Calculated properties

gaseous Mo(SiH3O)2I2 by r²SCAN-D4//ωB97X-D3(BJ) (remark: the singlet is spin-contaminated, so the true gap may be twice this) → energy of the singlet relative to the triplet 37.2 kJ/mol
amorphous MoO3 with 4.1 OH per nm² (a model of molybdenum's native oxide), reaction O-H* + Hf(NMe2)4 → O-Hf(NMe2)3* + HNMe2 (Hf(NMe2)4 = tetrakis(dimethylamido)hafnium) at a full inhibitor layer of ethanol (bound by EtOH + OH* → C2H5O* + H2O; 3.4 per nm²), 1.46 nm² cell by optB88-vdW//r²SCAN+rVV10 (remark: not checked against measurements; a structure isn't fully relaxed; may be too low, as electrons probably enter the slab's coarsely sampled conduction band; one patch of a glass that a learned potential made) → reaction energy (from the separated reactants to the adsorbed products) -2.97 eV
hexagonal close-packed titanium, vacancy–ruthenium defect pair (VTi–RuTi), minimum-energy geometry along the jump path by DFT (PBEsol) (remark: a rival form or path lies close; this method missed its lab check) → lowest principal value of the elastic dipole (positive if it expands the crystal) -18.1 eV, middle principal value of the elastic dipole (positive if it expands the crystal) -12.6 eV, highest principal value of the elastic dipole (positive if it expands the crystal) 1.3 eV
Ag at the coincidence interface of Ru(0001) with β-Si3N4(0001), ground-state solute site, one solute per 1.58 nm² of interface, lattice-matched at 25:3 surface cells with a 30° twist, Si3N4 strained by 2.6% and 2.6% by r2SCAN meta-GGA (remark: an idealized interface, with no sites tried inside the Si3N4) → shortest Ag-Ru distance from the solute 2.68 Å, shortest Ag-Si distance from the solute 2.77 Å, shortest Ag-N distance from the solute 2.85 Å, Bader charge of the Ag solute 0.03 e, Hirshfeld magnetic moment of the Ag solute 0.00 μB, Voronoi volume of the Ag solute 15.9 Å³
hexagonal magnesium diboride by DFT (PBEsol) (remark: not checked against measurements; the phonons aren't converged) → product ρλ of resistivity and mean free path (constant mean free path, along a) 8.35 ×10⁻¹⁶ Ω m², product ρλ of resistivity and mean free path (constant mean free path, along c) 10.4 ×10⁻¹⁶ Ω m², product ρλ of resistivity and mean free path (constant mean free path, averaged over directions) 8.95 ×10⁻¹⁶ Ω m²
w-aluminium nitride, vacancy–zirconium defect pair (VAl–ZrAl), ground-state structure at each charge state q by HSE06 hybrid DFT (remark: not checked against measurements) → change in formation energy at a hydrostatic volume change of -1.5% (charge 0) 200 meV, change in formation energy at a hydrostatic volume change of +1.5% (charge 0) -208 meV, change in formation energy at -2% biaxial strain in the (001) plane (charge 0) 661 meV, change in formation energy at +2% biaxial strain in the (001) plane (charge 0) -765 meV, change in formation energy at -1% strain under uniaxial stress along [100] in the most favourable orientation (charge 0) 119 meV, change in formation energy at +1% strain under uniaxial stress along [100] in the most favourable orientation (charge 0) -141 meV
amorphous Si3N4 surface with 4.3 NH2 nm⁻² and 4.3 NH nm⁻², tetrakis(dimethylamido)hafnium adsorbed on a full inhibitor layer of acetic acid (bound by AcOH + NH2* → C2H3O2* + NH3; 4.3 per nm²), 1.16 nm² surface unit cell, gas-phase pressure of 10 Pa by transition-state theory on rev-vdW-DF2//r²SCAN+rVV10 (remark: not checked against measurements; one patch of a glass that a learned potential made; the slab has a lower form; with estimated vibrations) → log10 of the equilibrium fractional coverage by the intact molecule, ignoring reactions (250 °C) -9.4
gas-phase reaction SnMe(OMe)3 → SnMe(OMe)2 + OMe by ωB97M-V//PBE0-D3(BJ) (remark: not checked against measurements) → bond dissociation enthalpy at 298 K 319.2 kJ/mol, Gibbs energy of reaction at 298 K and 1 bar 263 kJ/mol, Gibbs energy of reaction at 500 K and 1 bar 223 kJ/mol, Gibbs energy of reaction at 700 K and 1 bar 185 kJ/mol
θ-aluminum(III) oxide, tungsten interstitial migration, path: the lowest for long-range travel along one line, charge +2 by r2SCAN meta-GGA (remark: a rival form or path lies close; not checked against measurements) → migration volume (positive if pressure raises the barrier) -2.3 Å³
cyclo[CH2CH2CH2CH2CH]_ads → cyclo[CH2CH2CH2CHCH]_ads + H_ads at the tungsten (110) surface by RPBE//rev-vdW-DF2 (remark: not checked against measurements) → reaction energy (each species adsorbed separately) -0.68 eV
H-terminated Si(111) (one H per surface Si atom), reaction Si-H* + ZrCl4 → Si-ZrCl3* + HCl (ligand exchange on a hydrogen-ended surface), in-plane supercell area of 1.15 nm² by r²SCAN+rVV10 (remark: its k-points omit Γ, so the gap may be too wide) → highest occupied level of the slab (before the step, relative to vacuum) -5.05 eV, lowest unoccupied level of the slab (before the step, relative to vacuum) -3.62 eV, highest occupied level of the slab (after the step, with any gaseous product gone, relative to vacuum) -5.11 eV
one Bi atom on free-standing monolayer 1H-TaS2 with one S vacancy in the upper face, where it lands from below by rev-vdW-DF2 (remark: the same calculation in r2SCAN+rVV10 missed its lab check) → height above the sheet's mid-plane -3.19 Å
isolated system of one neutral arsenic atom and one neutral silver atom, classical trajectories on the repulsive branch of the lowest potential curve found, Ag impinging on stationary As, laboratory impact energy by scalar-relativistic r²SCAN (remark: not checked against measurements) → nuclear stopping cross section (at 244 eV) 526 eV Å², nuclear stopping cross section (at 732 eV) 1030 eV Å², nuclear stopping cross section (at 2440 eV) 1890 eV Å², nuclear stopping cross section (at 7319 eV) 2980 eV Å²
two H at a single O vacancy site in amorphous In Zn oxide with In and Zn in the atomic ratio 1:1, mean value over the sites by HISS (remark: a learned potential made the glass; not checked against measurements) → transition level below conduction band (+2/0) -0.73 eV, transition level below conduction band (+2/0, after any downhill hop at each charge) -0.57 eV
gas-phase dissociation Nb(NtBu)H3 → Nb(NtBu)H2 + H by ωB97M-V//ωB97X-D3(BJ) (remark: not checked against measurements) → bond dissociation energy at 0 K 3.02 eV
(11-24) symmetric tilt boundary about the [1-100] axis in hexagonal close-packed Hf by r2SCAN meta-GGA (remark: this method missed its lab check; a lower structure may exist; may depend on the cell's size; the boundary is a wide layer) → grain boundary energy 0.622 J/m², excess volume per area 0.14 Å
amorphous InGaZnO4 (cooled at 270 K/ps), O atom (bonded to 1 Ga and 2 Zn; 2.58 Å from the defect) at interstitial H (charge -1; as H on metal; nearest metals Zn at 1.7 Å, In at 2.0 Å, Zn at 2.1 Å, Ga at 2.7 Å and Ga at 3.4 Å) by r2SCAN meta-GGA (remark: not checked against measurements; a learned potential made the glass; usually not the lowest form at this charge; without the cell's charged background, about 0.2 eV higher per unit of positive charge; with the core hole its sign may differ) → initial-state O 1s binding-energy shift (relative to its element's mean in the defect-free film) -0.19 eV, initial-state O 1s binding-energy shift (relative to the same atom without the defect) -0.09 eV
layered hexagonal GaN alloyed with Ca and Ti (25% and 25% of the cation sublattice, respectively), flat layers imposed, fully relaxed, single Ga24Ca12Ti12N48 SQS by r2SCAN meta-GGA (remark: not checked against measurements) → lattice constant a 3.537 Å, lattice constant c 4.602 Å
Rh(CH2CHCH2)2 adsorbed on Rh(211) by optB88-vdW//rev-vdW-DF2 (remark: the same calculation in rev-vdW-DF2 missed its lab check) → formation energy (against Rh(s), CH4(g) and H2(g)) 3.62 eV
O(2×2)/Ru(0001) surface with hcp-site O at 1/4 ML coverage, C atom (in C5H5; bonded to H and 2 C, and to Ru of the surface; C-C 1.42 to 1.46 Å, C-surface Ru 2.40 Å; one of 2 alike) of the adsorbed product of the step RuCp2 → Ru(C5H5)* + C5H5*, θ = 0.99 nm⁻² by PBEsol ΔSCF on r²SCAN+rVV10 geometries (remark: not checked against measurements; the product may have lower forms) → core-level C 1s binding-energy shift (relative to C bonded to H, 2 C and Ru in gaseous RuCp2, after adding the adsorbate-free surface's work function) -0.50 eV
the gas-phase dissociative ionization e⁻ + PtCl2 → PtCl⁺ + Cl + 2 e⁻ by ωB97M-V//ωB97X-D3(BJ) (remark: not checked against measurements) → thermochemical threshold energy at 0 K 12.90 eV
Ca-doped polar orthorhombic ZrO2 (Pca2₁) with Ca on 3.12% of cation sites and charge-compensating vacancies on 1.56% of O sites, 0 GPa, one Zr31CaO63 quasirandom supercell, spatially uniform +P to −P switching, tetragonal pathway by r2SCAN meta-GGA (remark: the same calculation in r2SCAN+rVV10 missed its lab check; real films switch at far lower fields) → intrinsic coercive field from the path's steepest slope (forward) 7.7 MV/cm, intrinsic coercive field from the path's steepest slope (backward) 5.8 MV/cm
the reaction SiF4* → SiF3* + F* on Ru/Si-terminated CsCl-type RuSi(110) by RPBE//rev-vdW-DF2 (remark: DFT didn't follow the whole path) → activation barrier from the adsorbed reactant 1.30 eV, energy of the transition state relative to the gas-phase reactant 1.40 eV
the aqueous equilibrium [Co(C6H5N3)(H2O)5]²⁺ ⇌ [Co(C6H4N3)(H2O)5]⁺ + H⁺, ligand, in any protonation state: benzotriazole by ωB97M-V/SMD//B3LYP-D4 with 12 explicit outer waters (remark: this method missed its lab check; the method's mean absolute error on like measurements is 1.6 log units) → pKa at 25 °C 5.4, standard Gibbs energy of reaction at 25 °C 31.0 kJ/mol
the first transition state in the aqueous oxidation of the Si-Si bond of Si(SiH3)2(OH)-SiH3 (a cluster model of silicon) by HO2⁻, no further explicit waters, etchant at 1 mol/L, multistep oxidation; at this point: Si-O forms and H transfer by ωB97M-V/SMD//B3LYP-D4 → Si-Si Wiberg bond order (bond to the leaving group) 0.95, intrinsic atomic orbital charge on the central Si 0.55 e, intrinsic atomic orbital charge on the leaving Si 0.35 e, Si-O Wiberg bond order (forming bond) 0.06
gaseous SnF4(OH2), name: aquatetrafluorotin by ωB97M-V without VV10//ωB97X-D3(BJ) (remark: not checked against measurements) → mean static electronic polarizability 6.23 Å³
ferroelectric orthorhombic (Pca2_1) Hf0.75Zr0.25O2 with 6.25% uncompensated oxygen vacancies (per O site), fully relaxed, single Hf24Zr8O60 SQS by HSE06 hybrid DFT (remark: not checked against measurements) → theoretical band gap (counting any defect levels) 1.51 eV
m-zirconium(IV) oxide, sulfur substituting for oxygen (SO), O site type: 3 × Zr at mean 2.09 Å, spin polarization 0 μB at q = +6 and 1 μB at q = +5, metastable minimum used for q = +5 by HSE06 hybrid DFT (remark: it has rearranged away from the named sites; one charge is never the lowest (negative U); an unsure charge correction) → mass-weighted displacement ΔQ between the charge states (+6/+5) 1.79 amu^½ Å, largest displacement of an atom between the charge states (+6/+5) 0.13 Å
free-standing wz-ZnO(10-10) (bulk space group P6_3mc, thickness of 6 cation layers), 2×1 cell, with 2 × (O replaced by 2 F) on each face per 34 Å² cell by r²SCAN+rVV10 (remark: not checked against measurements) → surface energy (mean of both faces, relative to the crystal and free HF and H2O at 0 K) -0.15 J/m2, energy relative to the bulk wurtzite (P63mc) phase and free HF and H2O at 0 K -26.9 meV per cation, energy change from the bare film (per O replaced by 2 F, taking up HF and giving off H2O, negative if favorable) -1.517 eV, magnitude of the difference between its faces' vacuum levels 0.00 eV, change in ionisation energy from the bare film (from the bulk band edge, mean of both faces) 1.69 eV
silicon nitride wet-etch step in which aqueous H3O⁺ breaks the Si-N bond of the model cluster Si(NH2)2F-NHSiH3 by acid hydrolysis, 1 M etchant, 4 more waters treated explicitly, associative channel, distinct from the lowest-lying path found by PBE0-D3(BJ)/SMD//B3LYP-D4 (remark: this method missed its lab check; a structure keeps a stray imaginary mode; ωB97M-V's Si-N barriers are far below those from measured etch rates) → Gibbs energy barrier at 25 °C (largest rise from the reactants or any minimum reached first) 34.5 kJ/mol
interstitial O2 in a-InGaZnO with In:Ga:Zn = 1:3:6, adjacent to a void, where the charge 0 state is a triplet O2 molecule with no metal bound to either O by HSE06 hybrid DFT (remark: a learned potential made the glass; not checked against measurements, and a related check on crystals missed; one site in one model; includes a lasting rearrangement of the glass) → effective correlation energy U -0.50 eV
a-InGaZnO (In:Ga:Zn = 1:4:1), Ga atom (neighbours O at 1.87, 1.88, 1.97 and 2.00 Å; nearest metal Ga at 2.94 Å; 4.05 Å from the defect) with the most spin in its sphere at an O vacancy holding one H (charge 0; as H on metal; the missing O was bonded to 1 In, 2 Ga and 1 Zn; nearest metals Ga at 1.8 Å, Zn at 2.1 Å, In at 2.3 Å, Ga at 2.5 Å and Ga at 3.5 Å) by LAK on r²SCAN geometries (remark: not checked against measurements; a learned potential made the glass; it may ionize in a larger cell; the isotropic part lacks core polarization; this form is never the stable one in HSE06) → isotropic ⁶⁹Ga hyperfine coupling 2580 MHz, principal ⁶⁹Ga hyperfine value (smallest in size) 2519 MHz, principal ⁶⁹Ga hyperfine value (middle in size) 2523 MHz, principal ⁶⁹Ga hyperfine value (largest in size) 2698 MHz